Simulation summary

| crystal | case | functional | remark | result |
|---|---|---|---|---|
| HfSiO4/Si(001) interface | model's only Si atom bonded to five O in the amorphous HfSiO4 in a stack | PBEsol on HSE06 geometries | atoms' shifts narrowly missed their lab check; one small model of the interface; the frozen core made Si's shifts 12% too large in test molecules; includes this model's interface dipole | initial-state Si 2p binding-energy shift (relative to the mean line inside the Si) 1.66 eV |
| Si2N2O/Si(001) interface | model's only Si atom bonded to four O in the amorphous Si2N2O in a stack | PBEsol on HSE06 geometries | atoms' shifts narrowly missed their lab check; one small model of the interface; the frozen core made Si's shifts 12% too large in test molecules; includes this model's interface dipole | initial-state Si 2p binding-energy shift (relative to the mean line inside the Si) 1.62 eV |
| nitrided SiO2 layer on the basal faces of 4H-SiC | model's only Si atom bonded to three C and one H in the 4H-SiC in a stack | PBEsol on HSE06 geometries | atoms' shifts narrowly missed their lab check; one small model of the interface; the frozen core made Si's shifts 12% too large in test molecules | initial-state Si 2p binding-energy shift (relative to the mean line inside the 4H-SiC) -0.26 eV |
| nitrided SiO2 on Si(001) | model's only Si atom bonded to two N, one O and one Si in the Si in a stack | PBEsol on HSE06 geometries | atoms' shifts narrowly missed their lab check; one small model of the interface; the frozen core made Si's shifts 12% too large in test molecules | initial-state Si 2p binding-energy shift (relative to the mean line inside the Si) 1.50 eV |
| SiO2 on Si0.75Ge0.25(001) pseudomorphic to Si | model's only Si atom bonded to two Si, one H and one O in the Si0.75Ge0.25 in a stack | PBEsol on HSE06 geometries | atoms' shifts narrowly missed their lab check; one small model of the interface; the alloy is an ordered stand-in; the frozen core made Si's shifts 12% too large in test molecules | initial-state Si 2p binding-energy shift (relative to the mean line inside the Si0.75Ge0.25) 0.18 eV |
| Si4O5N2/Si(001) interface | model's only Si atom bonded to two N and two Si in the Si in a stack | PBEsol on HSE06 geometries | atoms' shifts narrowly missed their lab check; one small model of the interface; the frozen core made Si's shifts 12% too large in test molecules | initial-state Si 2p binding-energy shift (relative to the mean line inside the Si) 0.64 eV |